DFT results

[PBEsol + Kubo-Greenwood] cobalt disilicide (CoSi2) (space group Fm-3m), randomly located hydrogen interstitial defects (H_i), N_defects/N_sites = 2.9/100, static ions, directional average (remark: not checked against measurements; the extrapolation to zero broadening is over 20% unsure): residual resistivity = 4.2 μΩ cm, residual resistivity per defect concentration = 1.4 μΩ cm per % of sites